Simulation summary

(100)-oriented NiTiBaAs2 surface [I-4m2], 6.0 Å film; r2SCAN+rVV10 (remark: doubtful: it includes the strain energy of another functional's geometry); surface energy γ 1.39 J m⁻²